A neutral oxygen self-interstitial in orthorhombic PZO (space group Imma) (30-atom host supercell, chemical potentials taken from the elemental phases) was studied in SOGGA (remark: doubtful: it includes the strain energy of another functional's geometry), where its E_form equals 2.63 eV.

The (110) surface of monoclinic TaNb2W8 intermetallic (space group C2/m) (9.3 Å slab) was studied in DFT (PBEsol), where its E_surf equals 3.98 J/m2.

tetragonal V2WPd12 intermetallic (space group I4/m) was studied in PET-OMat-S (machine-learned potential), where its Debye temperature from elastic constants equals 328.1 K.

Within DFT (PBEsol), a (11-20) thin film of rubidium yttrium scandium sulfide (Rb2YScS4) (roughly 8 Å in thickness, outermost Rb sites occupied by Cs) is found to have an ionization potential of 4.28 eV.